First-principles data

Calculations on tetragonal MnCu$_{4}$Te$_{4}$ [I$\bar{4}$2m, no. 121] with BEEF-vdW (remark: doubtful: it includes the strain energy of another functional's geometry) yield an E$_{f}$ of -0.1 eV/atom. Calculations on a neutral tantalum-site vacancy (VTa) (site 2 of 2) in tetragonal ordered Ta$_{0.375}$Nb$_{0.625}$ [P4/mmm, no. 123] (32-atom simulation cell) with HSE06 yield a DOS within ~0.4 eV of E$_{F}$ of 1.134 states/eV per atom. With r2SCAN+D3(BJ), we obtain for a neutral S-on-Se antisite (site 4 of 7) in Sn2Ge2SSe7 [P3m1] (36-atom cell) an average outward displacement of the defect's nearest neighbors of -0.042 angstrom and a largest displacement of a host atom of 0.046 angstrom. Calculations on sulfur-site selenium (SeS) (next to 1 Ga and 3 Rh) in orthorhombic GaRh$_{5}$S$_{8}$ [F222, no. 22] (1 out of 16) with r2SCAN yield a DOS within ~0.4 eV of E$_{F}$ of 0.341 states/eV per atom. With LDA, we obtain for the (11-20) surface of MgYNi2Si2 [P-3m1] (4.0 Å film) (remark: doubtful: it includes the strain energy of another functional's geometry) a surface formation energy of 1.6 J/m^2. With vdW-DF-cx, we obtain for PtVMoSe6 [Cm] a DOS within ~0.2 eV of E$_{F}$ of 0.316 states/eV per atom. Calculations on the (010) monoclinic ordered ZnSe$_{0.5}$Te$_{0.5}$ surface [Cm, no. 8] (4.1 Å thick film) with r2SCAN+D4 (remark: doubtful: it includes the strain energy of another functional's geometry) yield a surface formation energy of 0.4 J/m^2. Calculations on chromium-site tantalum (TaCr) in cubic Cr$_{3}$Si [Pm$\bar{3}$n, no. 223] (1 out of 24) with r2SCAN yield a lattice parameter along the a axis of 4.511 angstrom, a ⟨d⟩ from the doped site to its 14 NNs of 2.661 angstrom and a change in cell volume per atom of 2.080 %.